DFT results

At the r2SCAN with a full core hole level, an O atom (neighbours Ga at 1.85 Å (which has 4 O), Ga at 1.87 Å (4 O), Zn at 2.02 Å (4 O)) in amorphous InGaZnO4 of low density (5.53 g/cm³) (defect-free, quenched sample 2, 1 eV broadening, energy scale calibrated to ZnO's measured peak) (remark: not checked against measurements; a learned potential made the glass) shows an O K-edge σ<sub>abs</sub> at peak 1 of 2 of 1.19 Mb and a σ<sub>abs</sub> at O K-edge peak 2 of 2 of 0.41 Mb.